Task: estimate the SOGGA result for a 2D sheet of hafnium titanium telluride (Hf$_2$TiTe$_6$) (remark: doubtful).
Answer: electronic density of states near the Fermi level (within about 0.4 eV) 0.339 states/eV per atom

Task: estimate the DFT (r2SCAN) result for the Pd-Al compound PdAl$_3$ [Pnma].
Answer: electronic density of states near the Fermi level (within about 0.4 eV) 0.238 states/eV per atom